First-principles data

Formula, Space group, System, Functional, Result
orthorhombic Al4NiRu3, Pmmm, "Co(Ni), Co doping level: 16.7%", HLE17, electronic density of states near the Fermi level (within about 0.4 eV) 0.469 states/eV per atom
orthorhombic Ti3ZrGe2, Fmm2, -, PBEsol, formation energy from the elements -0.64 eV/atom
zircon (ZrSiO4), -, "C(O), site fraction 1/24", r2SCAN+rVV10, net magnetic moment of the simulation cell (spin only) 2 Bohr magnetons; largest local spin magnetic moment μ_spin 0.913 Bohr magnetons
trigonal AlFeCu2O4, P-3m1, -, BEEF-vdW, electronic density of states near the Fermi level (within about 0.2 eV) 0.520 states/eV per atom; spin polarization near the Fermi level 3.61 %; largest local spin magnetic moment μ_spin 3.654 Bohr magnetons